Calculated properties

| Formula | System | Functional | Remark | Absolute IR intensity A per cell (E-field perpendicular to the surface) [km/mol] |
|---|---|---|---|---|
| OH-terminated α-cristobalite SiO2(101) with 4.9 single Si-OH groups per nm² | band of the O-H stretch of weakly hydrogen-bonded OH bonded to Si (one mode per cell) at the reacting site before the step O-Ru(EtCp)* + N2H4 → O-Ru(NHNH2)* + EtCpH (earlier: Ru(EtCp)(dmpd) binds at O-H and loses dmpd as Hdmpd; dmpd = 2,4-dimethylpentadienyl), simulation cell of 1.6 nm² | rev-vdW-DF2 | not checked against measurements | 9.1 |